Computed values

## alpha-lithium iodate, -1% uniaxial strain parallel to [0001]
DFT-LDA results
CBM effective mass: 0.58 m0

## C2H4S2 (Pna21, No. 33), [010], [100] shear strain component = +2.25%
r2SCAN-L results
remark: doubtful: the cell may not be fully relaxed
CBM effective mass: 2.72 m0

## β-cristobalite SiO2 (I-42d), +2.4% biaxial strain in the (100) plane, other dimensions held
DFT (PBEsol) results
CBM effective mass: 0.55 m0
expt.: SiO2 (amorphous): electron mass 0.5 m_e (film, tunnelling effective mass, thermally grown thin oxide, Fowler-Nordheim tunnelling)

## NaAlSe2 (I-42d, No. 122), with the lattice vectors of AgAlSe2
DFT (PBEsol) results
CBM effective mass: 0.23 m0